Simulation summary

Calculations on GdSiS3 (space group P21/c) with r2SCAN meta-GGA yield a volumetric mass density of 4.31 g cm⁻³, a formation energy with respect to competing phases of 27 meV atom⁻¹ and a cohesion energy of 5.02 eV atom⁻¹.

With r²SCAN+rVV10, we obtain for tetragonal Hg2Cd2TeSe3 (space group P-4m2) a volumetric mass density of 6.81 g cm⁻³, a formation energy with respect to competing phases of 52 meV atom⁻¹ and a cohesion energy of 2.26 eV atom⁻¹.

Calculations on tetragonal Li7Sr4CuSi4O16 (space group P-4) with r2SCAN meta-GGA yield a volumetric mass density of 3.85 g cm⁻³, a formation energy with respect to competing phases of 29 meV atom⁻¹ and a cohesion energy of 5.48 eV atom⁻¹.

Calculations on tetragonal Sr3CaBi12 (space group P4/mmm) with r²SCAN+rVV10 yield a volumetric mass density of 9.33 g cm⁻³, a formation energy with respect to competing phases of 39 meV atom⁻¹, a cohesion energy of 2.90 eV atom⁻¹ and a D(EF) of 0.42 per eV per atom.

With r²SCAN+rVV10, we obtain for monoclinic AgBe6Au11O24 (space group C2/m) a volumetric mass density of 8.91 g cm⁻³, a formation energy with respect to competing phases of 14 meV atom⁻¹ and a cohesion energy of 4.25 eV atom⁻¹.

With rev-vdW-DF2, we obtain for orthorhombic Tl2CaSe2 (space group Ibam) a volumetric mass density of 6.29 g cm⁻³ and a formation energy with respect to competing phases of 189 meV atom⁻¹.

With r2SCAN meta-GGA, we obtain for orthorhombic HfCu6Al6 (space group Immm) a volumetric mass density of 6.71 g cm⁻³, a formation energy with respect to competing phases of -37 meV atom⁻¹, a cohesion energy of 4.28 eV atom⁻¹ and a D(EF) of 0.30 per eV per atom.

With DFT (PBEsol), we obtain for A15 V3Sb a volumetric mass density of 7.89 g cm⁻³, a formation energy with respect to competing phases of -151 meV atom⁻¹ and a D(EF) of 0.47 per eV per atom.

With r2SCAN meta-GGA, we obtain for BaHf6Ta2Sb4S24 (space group P-31m) a volumetric mass density of 4.35 g cm⁻³, a formation energy with respect to competing phases of 34 meV atom⁻¹ and a cohesion energy of 4.98 eV atom⁻¹.

Calculations on monoclinic CuInSe2 (space group P2/m) with r²SCAN+rVV10 yield a volumetric mass density of 5.79 g cm⁻³, a formation energy with respect to competing phases of 77 meV atom⁻¹ and a cohesion energy of 3.51 eV atom⁻¹. As measured, CuInSe2 (I-42d) has a density of 5.65 g/cm³ (298 K) and a cohesive energy of 3.239 eV per atom (heat of atomization).

With r²SCAN+rVV10, we obtain for monoclinic Ag6Be3SnMoSiTe12 (space group Cm) a volumetric mass density of 5.89 g cm⁻³, a formation energy with respect to competing phases of 135 meV atom⁻¹ and a cohesion energy of 3.20 eV atom⁻¹.

With rev-vdW-DF2, we obtain for Ti2Mo5Bi2 (space group I4/mmm) a volumetric mass density of 9.71 g cm⁻³, a formation energy with respect to competing phases of 66 meV atom⁻¹ and a D(EF) of 0.72 per eV per atom.

With r2SCAN meta-GGA, we obtain for La4Ga2O9 (space group P21/c) a volumetric mass density of 5.68 g cm⁻³, a formation energy with respect to competing phases of -4 meV atom⁻¹ and a cohesion energy of 6.35 eV atom⁻¹.

With r2SCAN meta-GGA, we obtain for monoclinic La3Ir2O (space group C2/c) a volumetric mass density of 9.51 g cm⁻³, a formation energy with respect to competing phases of 104 meV atom⁻¹, a cohesion energy of 6.29 eV atom⁻¹ and a D(EF) of 0.42 per eV per atom.

With r2SCAN meta-GGA, we obtain for BaPdPt2 (space group Cm) a volumetric mass density of 13.00 g cm⁻³, a formation energy with respect to competing phases of -3 meV atom⁻¹, a cohesion energy of 5.06 eV atom⁻¹ and a D(EF) of 0.52 per eV per atom.

With r2SCAN meta-GGA, we obtain for CoPt2Al6 (space group Immm) a volumetric mass density of 6.90 g cm⁻³, a formation energy with respect to competing phases of 83 meV atom⁻¹, a cohesion energy of 4.89 eV atom⁻¹ and a D(EF) of 0.47 per eV per atom.

With r2SCAN meta-GGA, we obtain for hexagonal LiNiAl2 (space group P6_3/mmc) a volumetric mass density of 3.61 g cm⁻³, a formation energy with respect to competing phases of 128 meV atom⁻¹, a cohesion energy of 3.71 eV atom⁻¹ and a D(EF) of 0.26 per eV per atom.

Calculations on cubic In2SiF6 (space group Fm-3m) with r²SCAN+rVV10 yield a volumetric mass density of 4.26 g cm⁻³, a formation energy with respect to competing phases of 27 meV atom⁻¹ and a cohesion energy of 4.47 eV atom⁻¹.

With r2SCAN meta-GGA, we obtain for monoclinic Na12(CN2)5 (space group C2/m) a volumetric mass density of 2.04 g cm⁻³, a formation energy with respect to competing phases of 27 meV atom⁻¹, a cohesion energy of 4.17 eV atom⁻¹ and a D(EF) of 0.05 per eV per atom.

Calculations on monoclinic K4BaO(CN2)2 (space group C2/m) with r2SCAN meta-GGA yield a volumetric mass density of 2.96 g cm⁻³, a formation energy with respect to competing phases of 26 meV atom⁻¹ and a cohesion energy of 4.49 eV atom⁻¹.

With r2SCAN meta-GGA, we obtain for rhombohedral Cs3In(O2)3 (space group R32) a volumetric mass density of 4.45 g cm⁻³, a formation energy with respect to competing phases of 250 meV atom⁻¹ and a cohesion energy of 3.13 eV atom⁻¹.

Calculations on triclinic GaSnSbSiS6 (space group P-1) with optB86b-vdW yield a volumetric mass density of 3.54 g cm⁻³ and a formation energy with respect to competing phases of 83 meV atom⁻¹.

Calculations on α-AgVO3 with r²SCAN+U yield a volumetric mass density of 4.75 g cm⁻³ and a formation energy with respect to competing phases of 7 meV atom⁻¹. Measurements on AgVO3 (orthorhombic) find a density of 5200 kg/m³.

Calculations on Dy2Ru2BeSi3 (space group Amm2) with r2SCAN meta-GGA yield a volumetric mass density of 7.58 g cm⁻³ and a D(EF) of 0.598 per eV per atom.

Calculations on monoclinic BaSr7In4O12Cl4 (space group Cm) with r²SCAN+rVV10 yield a volumetric mass density of 5.25 g cm⁻³, a formation energy with respect to competing phases of 22 meV atom⁻¹ and a cohesion energy of 5.00 eV atom⁻¹.

With r²SCAN+U+rVV10, we obtain for alpha-CuV2O6 (space group P-1) a volumetric mass density of 4.51 g cm⁻³ and a formation energy with respect to competing phases of -18 meV atom⁻¹.

With r2SCAN meta-GGA, we obtain for orthorhombic CuPS (space group Pbcn) a volumetric mass density of 4.06 g cm⁻³, a formation energy with respect to competing phases of 4 meV atom⁻¹ and a cohesion energy of 3.71 eV atom⁻¹.

With r²SCAN+rVV10, we obtain for monoclinic Na2GaAlO4 (space group Pc) a volumetric mass density of 3.42 g cm⁻³, a formation energy with respect to competing phases of 8 meV atom⁻¹ and a cohesion energy of 5.02 eV atom⁻¹.

Calculations on monoclinic CsBiMoO5 (space group P2/c) with r2SCAN meta-GGA yield a volumetric mass density of 5.18 g cm⁻³, a formation energy with respect to competing phases of 60 meV atom⁻¹ and a cohesion energy of 4.77 eV atom⁻¹.

Calculations on cubic Sc3Cu3Sb4 (space group I-43d) with r2SCAN meta-GGA yield a volumetric mass density of 6.74 g cm⁻³, a formation energy with respect to competing phases of 49 meV atom⁻¹ and a cohesion energy of 4.01 eV atom⁻¹.

With r2SCAN meta-GGA, we obtain for hexagonal Mo7Al6B28 (space group P6/m) a volumetric mass density of 5.27 g cm⁻³, a formation energy with respect to competing phases of 67 meV atom⁻¹, a cohesion energy of 5.91 eV atom⁻¹ and a D(EF) of 0.25 per eV per atom.

Calculations on orthorhombic ZnSiAs2 (space group C222) with r2SCAN meta-GGA yield a volumetric mass density of 4.71 g cm⁻³, a formation energy with respect to competing phases of 8 meV atom⁻¹ and a cohesion energy of 3.24 eV atom⁻¹. Measurements on ZnSiAs2 (chalcopyrite, I-42d) find a density of 4.7 g/cm³.